Calculated properties

With DFT (r2SCAN), we obtain for NaDySeS [R3m] an electron density of states mass of 1.4 m_e, an effective density of conduction states at 300 K of 4.1e+19 per cm³, a distance to the next conduction band of 2.46 eV, a hole mass of 0.84 m_e, a hole density of states mass of 1.7 m_e and an effective density of valence states at 300 K of 5.6e+19 per cm³.

Calculations on Tb₃ONSe₂ [C2/m, #12] with DFT (r2SCAN) yield an electron density of states mass of 1.8 m_e, an effective density of conduction states at 300 K of 5.9e+19 per cm³, a distance to the next conduction band of 0.06 eV, a hole mass of 1.2 m_e, a hole density of states mass of 2.0 m_e and an effective density of valence states at 300 K of 7e+19 per cm³.

With DFT (r2SCAN), we obtain for pyrochlore Sn₂Nd₂O₇ an electron density of states mass of 0.35 m_e, an effective density of conduction states at 300 K of 5.1e+18 per cm³, a distance to the next conduction band of 1.52 eV, a hole mass of 2.0 m_e, a hole density of states mass of 4.4 m_e and an effective density of valence states at 300 K of 2.3e+20 per cm³.

With r2SCAN+rVV10, we obtain for Hg2MnTe3 [P3m1] an electron density of states mass of 0.049 m_e, an effective density of conduction states at 300 K of 2.7e+17 per cm³, a distance to the next conduction band of its spin of 0.96 eV, a hole mass of 0.52 m_e, a hole density of states mass of 0.86 m_e and an effective density of valence states at 300 K of 2e+19 per cm³.

Calculations on Al₁₃In₃S₂₁ [Cm, #8] with DFT (r2SCAN) yield an electron density of states mass of 2.9 m_e, an effective density of conduction states at 300 K of 1.2e+20 per cm³, a distance to the next conduction band of 0.01 eV, a hole mass of 4.4 m_e, a hole density of states mass of 4.4 m_e and an effective density of valence states at 300 K of 2.3e+20 per cm³.

Calculations on LaKGeS₄ [P2₁, #4] with r2SCAN+rVV10 yield an electron density of states mass of 1.9 m_e, an effective density of conduction states at 300 K of 6.8e+19 per cm³, a distance to the next conduction band of 0.28 eV, a hole mass of 0.80 m_e, a hole density of states mass of 2.1 m_e and an effective density of valence states at 300 K of 7.8e+19 per cm³.

With r2SCAN+rVV10, we obtain for KFr₂SbBr₆ [Fm3̄m, #225] an electron density of states mass of 1.4 m_e, an effective density of conduction states at 300 K of 4.2e+19 per cm³, a distance to the next conduction band of 0.51 eV, a hole mass of 2.8 m_e, a hole density of states mass of 8.8 m_e and an effective density of valence states at 300 K of 6.5e+20 per cm³.

Calculations on Rb₈Sb₂Se [Immm, #71] with r2SCAN+rVV10 yield an electron density of states mass of 0.20 m_e, an effective density of conduction states at 300 K of 2.3e+18 per cm³, a distance to the next conduction band of 1.05 eV, a hole mass of 2.6 m_e, a hole density of states mass of 3.1 m_e and an effective density of valence states at 300 K of 1.4e+20 per cm³.

With DFT (r2SCAN), we obtain for ScBeKS₃ [Cmcm, #63] an electron density of states mass of 1.1 m_e, an effective density of conduction states at 300 K of 3.1e+19 per cm³, a distance to the next conduction band of 0.19 eV, a hole mass of 0.71 m_e, a hole density of states mass of 1.4 m_e and an effective density of valence states at 300 K of 4.2e+19 per cm³.

With r2SCAN+rVV10, we obtain for Ra2Ca2Bi2S [I4/mmm] an electron density of states mass of 0.33 m_e, an effective density of conduction states at 300 K of 4.8e+18 per cm³, a distance to the next conduction band of 0.56 eV, a hole mass of 0.33 m_e, a hole density of states mass of 0.81 m_e and an effective density of valence states at 300 K of 1.8e+19 per cm³.

Calculations on CoNaCs₂H₆ [P3̄m1, #164] with DFT (r2SCAN) yield an electron density of states mass of 2.3 m_e, an effective density of conduction states at 300 K of 8.7e+19 per cm³, a distance to the next conduction band of 0.61 eV, a hole mass of 50 m_e, a hole density of states mass of 44 m_e and an effective density of valence states at 300 K of 7.4e+21 per cm³.

Calculations on SnTlLiF₄ [P2₁/m, #11] with DFT (r2SCAN) yield an electron density of states mass of 2.4 m_e, an effective density of conduction states at 300 K of 9.1e+19 per cm³, a distance to the next conduction band of 0.41 eV, a hole mass of 1.6 m_e, a hole density of states mass of 3.3 m_e and an effective density of valence states at 300 K of 1.5e+20 per cm³.